First-principles data

* the gas-phase ion-pair formation e⁻ + SiCl → Si⁺ + Cl⁻ + e⁻: CCSD(T)//ωB97X-D3(BJ) (remark: not checked against measurements) reaction threshold energy from thermochemistry at 0 K 8.91 eV
* •Ga≡As3 defect near the HfO2/GaAs(110) interface, 1.0 Å into the GaAs from interface 2, the lower (110) face of GaAs against HfO2, total charge 0, reaction: Ga• + HF → Ga-F + H: r²SCAN (remark: one path at one site in one model; the released atom ends up bonded, not free; only H's modes are counted, with one too many at the saddle; not checked against measurements) ZPE(TS) − ZPE(initial state), H isotope -0.028 eV, zero-point energy of the transition state minus that of the reactant state, with deuterium -0.020 eV, zero-point contribution to the barrier of the back reaction with hydrogen 0.041 eV, zero-point contribution to the barrier of the back reaction with deuterium 0.029 eV, reaction-energy shift from zero-point motion for ¹H -0.069 eV, zero-point energy correction to the reaction energy, with deuterium -0.049 eV
* (101)-oriented α-cristobalite SiO2 with a single-silanol surface concentration of 4.9 × 10¹⁴ cm⁻², Hf atom (in Cl2HHfS; bonded to 2 Cl and S, and to 2 O of the surface) of the adsorbed product of the step O-HfCl3* + H2S → O-HfCl2(SH)* + HCl (earlier: HfCl4 binds at O-H and loses Cl as HCl), surface coverage 0.61 nm⁻²: HSE06 ΔSCF on r²SCAN+rVV10 geometries (remark: not checked against measurements; the product may have lower forms; less sure for a transition metal in a compound) XPS chemical shift of Hf 4f7/2 vs. Hf bonded to 4 Cl in HfCl4(g) -1.28 eV
* rhombohedral dibismuth tritelluride, Te-site Cl, Wyckoff site 3a, coordination number 6 with Bi ligands, mean distance 3.27 Å, each chemical potential equal to the energy per atom of the pure element: HSE (remark: not checked against measurements) defect formation energy E^f for a mid-gap Fermi level -0.88 eV, defect charge state q (EF at midgap) 1 e, defect formation energy at the valence band maximum (q = +1) -1.30 eV
* the gas-phase dissociation InCl3(OH2) → InCl3 + H2O: PBE0-D3(BJ)//ωB97X-D3(BJ) (remark: not checked against measurements) ΔE_diss(0 K) 0.77 eV
* a free-standing (100) film of 6 cation layers cut from antipolar orthorhombic (Pbca) ZrO2, indexed on a 10.1 × 5.3 × 5.1 Å cell, with 1 HF taken up on each face per 27 Å² cell: r²SCAN+rVV10 (remark: not checked against measurements; sensitive to the arrangement of H) size of the vacuum-level shift from one face to the other 0.02 eV, ionization potential change ΔI compared with the bare slab (bulk valence band top to vacuum level, both faces averaged) 0.55 eV
* fluorinated β-Ga2O3(010) with 11.6 F/nm², reaction Ga(NMe3)* + 3 F* → Ga vacancy + GaF3(NMe3)(g) at a top Ga atom (originally bonded to 3 F and 2 O), in-plane supercell area: 1.37 nm2: ωB97M-V//r²SCAN+rVV10 (remark: not checked against measurements; the surface is metastable, as it has a lower form) etch product desorption energy 4.83 eV
* gaseous CoH(CH2CHCH2)(OH)(CO)2: ωB97X-D3(BJ) (remark: a species has a lower, rearranged form) magnitude of the dipole moment 2.61 D
* manganese–tellurium neutral-atom pair in isolation, lowest-energy state found, zero impact parameter, as a function of c.m. collision energy: scalar-relativistic LDA (remark: not checked against measurements) closest-approach distance at 1 eV 1.808 Å, closest-approach distance at 3 eV 1.739 Å, closest-approach distance at 10 eV 1.590 Å, closest-approach distance at 30 eV 1.380 Å, closest-approach distance at 100 eV 1.108 Å, closest-approach distance at 300 eV 0.860 Å
* reduced-density amorphous InGaZnO4 (ρ = 4.75 g cm⁻³), In atom (bonded to 5 O; 2.54 Å from the defect) at interstitial H (charge -1; as a hydroxyl; nearest metals Ga at 2.4 Å, Zn at 2.5 Å, In at 2.5 Å, Zn at 3.0 Å and In at 3.0 Å): r²SCAN (remark: such values missed their lab check, which had only other elements; a learned potential made the glass; it may ionize in a larger cell; metals trap two of the electrons, and in HSE06 such forms are almost never as stable as charge +1) indium-115 quadrupolar coupling C_Q 123 MHz, η (EFG) 0.67
* gas-phase abstraction Ni(tmeda)Cl2 + SiH3 → Ni(tmeda)Cl + SiH3Cl, tmeda: tetramethylethylenediamine: ωB97X-D3(BJ) (ωB97X-V for some structures) activation entropy ΔS‡ at 298 K and 1 bar for the doublet pathway from isolated reactants -167.3 J/(mol K), ΔZPE‡ (doublet, relative to separated reactants) 6.1 kJ mol⁻¹
* α-tin(II) oxide, Sn-site As: HSE06 + a hydrogenic model with r²SCAN's band mass (remark: an unsure finite-size correction; this method missed its lab check) (+1/0) donor level above the valence band 0.33 eV, donor ionization energy (+1/0) 0.01 eV
* gas-phase ion-pair formation e⁻ + GeMe3(CH2Ph) → GeMe3⁺ + CH2Ph⁻ + e⁻: B2GP-PLYP-D3(BJ)//ωB97X-D3(BJ) (remark: not checked against measurements) reaction threshold energy from thermochemistry at 0 K 8.43 eV
* In-Ga-Zn oxide (amorphous, 1:1:2 metal atomic ratio), O atom (neighbours Ga at 1.90 Å (which has 4 O), Ga at 1.90 Å (4 O), Ga at 2.04 Å (4 O); 2.67 Å from the defect) at an O vacancy holding one H (charge -1; as H on metal; the missing O was bonded to 2 Ga and 1 Zn; nearest metals In at 1.8 Å, Zn at 2.1 Å, Ga at 2.7 Å, In at 3.0 Å and Ga at 3.1 Å): r²SCAN (remark: not checked against measurements; a learned potential made the glass; it may ionize in a larger cell; metals trap two of the electrons, and in HSE06 such forms are almost never as stable as charge +1; without the cell's charged background, about 0.2 eV higher per unit of positive charge; with the core hole its sign may differ) initial-state O 1s binding energy relative to the average for oxygen in the defect-free film 0.22 eV, O 1s BE shift (initial state only, same atom, defective minus pristine) 0.94 eV
* exit-channel complex of the gas-phase WF6 + Zn(C2H5)2 → W(C2H5)F5 + Zn(C2H5)F ligand exchange, multiplicity: singlet: ωB97X-D3(BJ) W–F separation for the bond that undergoes scission in the reaction 2.02 Å, Mayer bond index of the W-F bond that the reaction cleaves 0.57, Zn–C separation for the bond that undergoes scission in the reaction 4.60 Å, Mayer bond index of the Zn-C bond that the reaction cleaves 0.00, r(W–C) for the bond made in the reaction 2.14 Å, MBO(W–C) for the bond formed during the reaction 1.03
* Cl on O's site in amorphous In-Ga-Zn oxide (In:Ga:Zn = 2:3:1), mean over sites: r²SCAN (remark: a learned potential made the glass; not checked against measurements; the sites that gave a value needn't be typical) ΔE for filling V_O with ½Cl2 (q = 0 → +1, EF = E_CBM, negative if favorable) -1.77 eV, ΔE for filling V_O with ½Cl2 (q = +2 → +1, EF = E_CBM, negative if favorable) -1.87 eV
* rhombohedral Al5Mo [R-3c, rhombohedral], V_AlV_Mo: GGA-PBEsol (remark: the same calculation in r2SCAN missed its lab check on diffusion in compounds) effective energy of formation of the defect at 300 °C, stoichiometric crystal 2.07 eV
* Ga adatom on a free-standing GaS monolayer containing a single top-layer S vacancy: RPBE on r²SCAN+rVV10 geometries (remark: the same calculation in r2SCAN+rVV10 missed its lab check; may not be converged) binding energy at the global-minimum site with respect to the free atom, positive if bound 0.77 eV, transition-state energy for penetration relative to the free atom 1.21 eV, energy at the most stable site relative to an adatom on the pristine sheet -0.31 eV, ΔETS for passing through the sheet (ref. adatom on pristine sheet) 1.67 eV
* cubic iridium [Fm-3m, cubic], ruthenium impurity atoms dissolved: optB86b-vdW on r²SCAN geometries (remark: the same calculation in r2SCAN missed its lab check on differences between solutes) equilibrium activation energy for diffusion by the vacancy mechanism, relative to its most stable site 4.51 eV
* reaction Rh(EtCp)* + O* → Rh(cyclo[C(CHCH3)CHCHCHCH])* + OH* on Rh(111): harmonic transition-state theory on RPBE//rev-vdW-DF2 (remark: the barrier may be too low, as DFT didn't follow the whole path) log10 k_fwd (s⁻¹ per site, unit coverages) at 200 °C 2.5, log10 k_fwd (s⁻¹ per site, unit coverages) at 300 °C 4.3, log10 k_fwd (s⁻¹ per site, unit coverages) at 400 °C 5.6, common logarithm of the rate constant of the back reaction in s⁻¹ per site, at 300 °C and unit coverages 12.2
* a-HfO2 (6.7 OH/nm²), H2O adsorbed on a full inhibitor layer of hexanethiol (bound by HexSH + OH* → C6H13S* + H2O; 4.2 per nm²), 1.19 nm² periodic slab model: ωB97M-V//r²SCAN+rVV10 (remark: r2SCAN+rVV10 missed its lab check on layers' densities and losses; one patch of a glass that a learned potential made) molecular ΔE_ads (negative for binding) -0.78 eV
* Se monovacancy in a freestanding 1T-phase ZrSe2 monolayer: HSE (remark: the spin is unsure; a carrier spreads over the cell; such sites, shapes and spins missed their lab check) total spin moment, charge state 0 0.0 μ_B
* H-terminated Ge(100)-(2×1) (one H per dimer atom), etch step (*Ge)2(*GeH)GeH + H2O(g) → (*Ge)2(*GeH)Ge(OH) + H2(g) (H2O replacing H), lateral cell size: 1.28 nm²: transition-state theory on rev-vdW-DF2//r²SCAN+rVV10 (remark: r2SCAN+rVV10 missed its lab check on barriers) log base 10 of the number of barrier crossings per second per open site from the gas at 25 °C and 1 Torr -21.1, log base 10 of the number of barrier crossings per second per open site from the gas at 250 °C and 1 Torr -10.8, log base 10 of the number of barrier crossings per second per open site from the gas at 600 °C and 1 Torr -5.2, log10 k (k in s⁻¹, reaction from the adsorbed state, 25 °C) -15.7, log10 k (k in s⁻¹, reaction from the adsorbed state, 250 °C) -4.1
* gas-phase reaction BCl2(OEt) → BHCl2 + MeCHO: ωB97M-V//PBE0-D3(BJ) (remark: not checked against measurements) enthalpy of activation, ΔH‡, at T = 298 K for one step 235.3 kJ mol⁻¹, single-step barrier height in Gibbs free energy at 298 K and 1 bar 236 kJ mol⁻¹, single-step barrier height in Gibbs free energy at 500 K and 1 bar 236 kJ mol⁻¹, single-step barrier height in Gibbs free energy at 700 K and 1 bar 236 kJ mol⁻¹
* NH2/H-terminated GaN(10-10) (one NH2 per surface Ga, one H per surface N), etch step *Ga + *NH2 + HF(g) → *Ga-F + NH3(g) (HF turning NH2 into NH3), lateral cell size: 0.99 nm²: HSE06-D3(BJ)//r²SCAN+rVV10 (remark: the saddle covers only a later part of the step) calculated electronic band gap of the thin slab in the transition structure, with surface states included 3.56 eV
* SiCl2N(CH3)2 adsorbed on C54-TiSi2(111) with Si termination: rev-vdW-DF2 adsorbate net charge from Bader charge analysis -0.62 e, work function change upon adsorption at one adsorbate per 1.36 nm² -0.18 eV, highest harmonic vibrational frequency of the adsorbate 3042 cm⁻¹
* bare Cu(111) slab, trimethylaluminium adsorbed on a full inhibitor layer of butanethiol (bound by BuSH → C4H9S* + ½ H2; 6.1 per nm²), less one molecule per cell,, 1.48 nm² periodic slab model: r²SCAN+rVV10 shortest Al–S distance between the molecule and an inhibitor (Al in the molecule, S in the inhibitor) 2.54 Å, precursor Al height above the top non-hydrogen atom of the undisturbed layer -3.3 Å, Q_Bader(adsorbate) 0.00 e
* Cu2O(100) with 5.6 bridging OH per nm² (a model of copper's native oxide), tricarbonyl(trimethylenemethane)ruthenium adsorbed on a full inhibitor layer of bis(dimethylamino)dimethylsilane (bound by SiMe2(NMe2)2 + H* → SiC4H12N* + C2H7N; 1.4 per nm²), 1.43 nm² cell, gas at 10 Pa: transition-state theory on optB88-vdW//r²SCAN+rVV10 (remark: not checked against measurements; with estimated vibrations) base-10 logarithm of the equilibrium fractional coverage of the intact adsorbate at 250 °C, without reactions -7.2
* fcc gold, N interstitial defect, in the energetically most favorable arrangement on its migration route: GGA-PBEsol (remark: this method missed its lab check) Ω_rel 12.7 Å³
* anatase TiO2 [I41/amd], interstitial Li, in the lowest form on its migration path: r²SCAN (remark: not checked against measurements) Ω_rel for q = +1 with EF at the valence-band maximum 3.0 Å³, relaxation volume for q = +1, EF at the CBM 2.5 Å³
* TiN(111), with a full layer of O in the places of the next N, and H on one O in three, bis(dimethylamino)dimethylsilane adsorbed, 0.93 nm² cell: rev-vdW-DF2//r²SCAN+rVV10 (remark: not checked against measurements) molecular ΔE_ads (negative for binding) -1.08 eV
* gas-phase reaction RuH2(PF3)4 → RuH2(PF3)3 + PF3: RPBE//PBE0-D3(BJ) (remark: the same calculation in ωB97M-V missed its lab check) enthalpy of reaction at 298 K 124.0 kJ mol⁻¹